Tetrakis(ethylmethylamido)hafnium adsorbed on a full inhibitor layer of (dimethylamino)trimethylsilane (bound by SiMe3(NMe2) + H* → SiC3H9* + C2H7N; 2.8 per nm²) on amorphous SiO2 with 4.1 OH per nm² (1.45 nm² cell) was studied in rev-vdW-DF2//r2SCAN+rVV10 (remark: not checked against measurements; one patch of a glass that a learned potential made; the slab has a lower form), where its E_ads of the molecule (negative = bound) equals -0.62 eV.
Within rev-vdW-DF2//r2SCAN+rVV10, (cyclopentadienyl)tris(dimethylamido)hafnium adsorbed on a full inhibitor layer of ethanethiol (bound by EtSH → C2H5S* + ½ H2; 6.3 per nm²), less one molecule per cell, on bare Ru(0001) surface (cell footprint 1.57 nm²) (remark: not checked against measurements) is found to have an E_ads of the molecule (negative = bound) of -0.59 eV.
MoCl5 adsorbed on a full inhibitor layer of 1,3-dimethylimidazol-2-ylidene (bound by IMe → C5H7N2* + ½ H2; 3.4 per nm²), less one molecule per cell, on bare W(110) surface (cell footprint 1.48 nm²) was studied in rev-vdW-DF2//r2SCAN+rVV10 (remark: not checked against measurements), where its E_ads of the molecule (negative = bound) equals -3.75 eV.
Within r2SCAN+rVV10, WCl5 adsorbed on a full inhibitor layer of aniline (bound by aniline + OH* → C6H6N* + H2O; 4.5 per nm²) on amorphous Al2O3 with 7.2 OH/nm² (cell footprint 1.11 nm²) (remark: not checked against measurements; one patch of a glass that a learned potential made; the slab has a lower form) is found to have an E_ads of the molecule (negative = bound) of -0.44 eV.
HfCl4 adsorbed on a full inhibitor layer of 1,2-ethanedithiol (bound by ethanedithiol + NH2* → C2H5S2* + NH3; 3.4 per nm²) on a-Si3N4 with 4.3 NH2/nm² and 4.3 NH/nm² (cell footprint 1.16 nm²) was studied in HSE06-D3(BJ)//r2SCAN+rVV10 (remark: not checked against measurements; one patch of a glass that a learned potential made; the reference layer relaxed to a lower form; the slab has a lower form), where its E_ads of the molecule (negative = bound) equals -1.33 eV.
Bis(ethylcyclopentadienyl)ruthenium adsorbed on a full inhibitor layer of acetylacetone (enol) (bound by Hacac + OH* → C5H7O2* + H2O; 3.3 per nm²) on amorphous HfO2 with 6.7 OH/nm² (cell footprint 1.19 nm²) was studied in r2SCAN+rVV10 (remark: not checked against measurements; crowded by its periodic images; one patch of a glass that a learned potential made), where its E_ads of the molecule (negative = bound) equals -0.82 eV.